DFT results

We ran HISS on substitutional Se on the S site in HgFeC4N4S4 [I-4] (substituted fraction x = 1/8) (remark: doubtful: it relaxed to a cell whose proportions differ from the given one's by over 8%) and found that its total magnetic moment per cell is 8 μB and its largest atomic spin magnetic moment is 3.499 μB.
We ran PBEsol+SOC on a (11-20) slab of CsPrS2 [R-3m] (8.4 Å thin film) and found that its density of states N(E) averaged over approximately E_F ± 0.2 eV is 1.668 states/eV per atom and its largest atomic spin magnetic moment is 1.893 μB.
When neutral S on the Te site (site 3 of 4) in Cd6HgS3Te4 [R3m] (supercell of 42 atoms) is calculated with SG4, the theoretical E_LUMO − E_HOMO is 0.000 eV.
When the neutral H interstitial in Rb2Pt3S4 [Fmmm] (supercell of 36 atoms) is calculated with GW (G0W0@r2SCAN), the theoretical E_LUMO − E_HOMO is 1.119 eV.